Simulation summary

V3C (Pmmn), neutral C interstitial, C-rich limit, 32-atom supercell by PBEsol => formation energy -0.30 eV
CaCuAs (P-6m2), (11-20) slab, 4.1 Å thick by PBEsol => VBM depth below vacuum 3.40 eV